Simulation summary

formula  symmetry  method  remark  energy of mixing from Ba3P2S8 and Ba3As2S8 in the P-3m1 structure [meV/atom]
Ba3AsPS8  P3m1, trigonal  SG4  doubtful: it includes the strain energy of another functional's geometry  2.010